According to hybrid DFT (HSE06), interstitial Ga atom in the vicinity of the a-HfO2/a-In3GaZn2O8 interface (2.6 Å into the amorphous In3GaZn2O8 from interface 2, bonded to 4 O at charge +3) (remark: one site in one model; shallow levels aren't counted; includes a wider rearrangement of the stack) has a q for E_VBM ≤ EF ≤ E_CBM in a-In3GaZn2O8 of 3 e. At the DFT (r2SCAN) level, Al-site Ga near the a-Al2O3/a-In3GaZn2O8 interface (1.7 Å into the amorphous Al2O3 from interface 1, at a site bonded to 4 O) (remark: one site in one model; shallow levels aren't counted) shows a q for E_VBM ≤ EF ≤ E_CBM in a-In3GaZn2O8 of 0.00 e.